According to ωB97X-D3(BJ), gaseous PdH2⁻ (doublet, anion of: palladium dihydride) has a harmonic wavenumber (mode 1 of 4 in ascending order) of 663 cm-1, a harmonic wavenumber (mode 2 of 4 in ascending order) of 663 cm-1, a harmonic wavenumber (mode 3 of 4 in ascending order) of 1238 cm-1 and a harmonic wavenumber (mode 4 of 4 in ascending order) of 1621 cm-1.
According to r2SCAN+rVV10, a free-standing HfO2 slab (parent phase: tetragonal P42/nmc, orientation: (112), cation layers: 6) (indices based on a 3.6 × 3.6 × 5.2 Å unit cell, bare surfaces, symmetry preserved) (remark: not checked against measurements; keeps its phase only while its symmetry is held) has a surface energy (mean of both faces) of 2.08 J/m², an energy relative to the bulk monoclinic (P21/c) phase of 913.5 meV per cation, an energy above the lowest structure found for this film of 90 meV per cation and a magnitude of the difference between its faces' vacuum levels of 0.00 eV.
At the r2SCAN-D4//ωB97X-D3(BJ) level, the gas-phase ion-pair formation e⁻ + c-C4H3F5 → C4H2F5⁺ (SMILES FC1[CH]C(F)(F)C1(F)F) (rearranged) + H⁻ + e⁻ (parent molecule: 1,1,2,2,3-pentafluorocyclobutane) (remark: not checked against measurements) shows a thermochemical threshold energy at 0 K of 11.41 eV.
According to harmonic transition-state theory on RPBE//rev-vdW-DF2, the Si3H8* → SiH3SiH2* + SiH3* step on ruthenium/silicon-terminated CsCl-type RuSi(110) (remark: the barrier may be too low, as DFT didn't follow the whole path; it probably has a faster way to split) has a log10 of the reaction probability per collision from the gas (300 °C) of 0.0.
According to r2SCAN with semicore states, an In atom (bonded to 6 O at 2.11 to 2.32 Å) in a-InGaZnO (In:Ga:Zn = 1:1:2) (non-defective cell, melt-quench realization 4) (remark: such values missed their lab check, which had only other elements; a learned potential made the glass) has a quadrupole coupling C_Q of ¹¹⁵In of 195 MHz.
At the r2SCAN level, amorphous Cu50Ta50 (without spin, neighbours within 0.45 Å of the summed covalent radii) (remark: a learned potential made the glass) shows a mean Cu-Cu distance of 2.55 Å, a mean Cu-Ta distance of 2.82 Å and a mean Ta-Ta distance of 3.04 Å.
According to DD-r2SCAN, indium substituting for silicon in 4H-SiC (most favourable atomic arrangement for each defect charge) (remark: not checked against measurements) has a relaxation volume (charge 0) of 10.3 Å³, a slope of the formation energy with tensile biaxial strain in the (001) plane (charge 0) of -246 meV/%, a slope of the formation energy with tensile strain under uniaxial stress along [100] (charge 0, minimum over orientations) of -140 meV/% and a slope of the formation energy with tensile strain under uniaxial stress along [100] (charge 0, maximum over orientations) of -77 meV/%.
At the r2SCAN+rVV10 level, a Cl atom (bonded to Si and Co of the surface) of reacted SiHCl3 (split into Cl2Si (on Co and Si), H (on Si) and Cl (on Co and Si)) on CoSi2(111) (bare, Si-Co-Si termination) (adsorbate coverage of 0.91 per nm²) (remark: other products may be lower) shows a bond length Cl-Si (to the surface) of 2.19 Å, a bond length Cl-Co (to the surface) of 2.36 Å and a height above the adsorbate-free surface's top heavy atom of 1.7 Å.
According to HSE06 on r2SCAN geometries, an In atom (bonded to 5 O; to 4 O without the defect; 3.84 Å from the defect) at an O vacancy holding two H (charge 0; as two H on metals; the missing O was bonded to 3 In and 1 Zn; nearest metals Zn at 1.9 Å, In at 2.2 Å, In at 2.2 Å, In at 2.3 Å and Zn at 3.0 Å) in non-crystalline InGaZnO4 (remark: such values missed their lab check, which had only other elements; a learned potential made the glass; the sign means little, as η is near 1) has a quadrupole coupling C_Q of ¹¹⁵In of -284 MHz.
According to B2GP-PLYP-D3(BJ)//ωB97X-D3(BJ), dissociative electron capture by gaseous POBr to give PO⁻ and atomic bromine (remark: not checked against measurements) has a thermochemical threshold energy at 0 K of 1.95 eV.
According to LDA, the rutile modification of TiO2 (P42/mnm structure, (001) layer retaining 50% of its full misfit strain on RuO2) (remark: not checked against measurements) has a strain energy relative to the stress-free cell of 13.4 meV per formula unit, a mean in-plane stress (positive if tensile) of -5.5 GPa and an imposed biaxial strain (positive if tensile) of -1.33 %.
According to r2SCAN ΔSCF on HSE06 geometries, a Si atom (bonded to 3 C at 1.84 to 1.85 Å; 2.0 Å from the defect's centre; 2.1 Å into the 4H-SiC from the interface) at a C vacancy (charge +2; 3.8 Å into the 4H-SiC from the interface) in a stack of SiO2 layer on the 4H-SiC(11-20) surface (remark: atoms' shifts narrowly missed their lab check; one small model of the interface; the frozen core made Si's shifts 12% too large in test molecules) has a core-level Si 2p binding-energy shift (relative to the mean line inside the 4H-SiC without the defect) of 1.07 eV.
At the PBEsol on HSE06 geometries level, N on O's site in Si2N2O (Cmc21) (charge 0, spin 1/2, about Cs symmetry, nucleus: Si with 1 O at 1.62 Å and 3 N at 1.72 to 1.73 Å, 3.14 Å from the atom with the most spin, mean of 2 alike) (remark: the isotropic part lacks core polarization) shows an isotropic ²⁹Si hyperfine coupling a of 1.98 MHz and an axial ²⁹Si hyperfine coupling b (A∥ = a + 2b) of -0.34 MHz.
According to ωB97M-V//ωB97X-D3(BJ), the gas-phase dissociation WCl5(OMe2) → WCl4(OMe2) + Cl (remark: not checked against measurements) has a bond dissociation energy at 0 K of 2.61 eV.
At the B2GP-PLYP-D3(BJ)//ωB97X-D3(BJ) level, dissociative electron attachment to gas-phase GeF4(NH3) yielding F⁻ and GeF3(NH3) (remark: not checked against measurements) shows a thermochemical threshold energy at 0 K of 2.01 eV.
According to ωB97M-V//ωB97X-D3(BJ), the gas-phase dissociative ionization e⁻ + α-terpinene → C9H13 (SMILES C[CH]C1=CC=C(C)CC1) + CH3⁺ + 2 e⁻ (parent molecule: 1-isopropyl-4-methyl-1,3-cyclohexadiene) has a thermochemical threshold energy at 0 K of 12.59 eV.